Q: What does r2SCAN+rVV10 give for interstitial B at the coincidence interface of C54 TiSi2(001) with two sheets of graphene (0.59 nm² of interface per solute atom, supercell of 1:4 surface unit cells, rotated 0.1°, graphene strain -2.8% and -3.4%, cell setting with a shortest and c longest) (remark: not checked against measurements; an idealized interface, with no sites tried inside the graphene)?
A: The segregation energy at the most stable site, relative to an interstitial site in bulk TiSi2 (negative = favourable) is -0.22 eV.